{"compound": "B4 ZnO", "system": "C on the O site, charge 0, spin 1, about C1 symmetry, nucleus: Zn with 3 O at 1.96 to 2.01 Å and 1 C at 2.01 Å, 2.01 Å from the atom with the most spin", "method": "HSE", "remark": "the isotropic part lacks core polarization", "isotropic ⁶⁷Zn hyperfine coupling a [MHz]": 22.9, "axial ⁶⁷Zn hyperfine coupling b (A∥ = a + 2b) [MHz]": 4.91}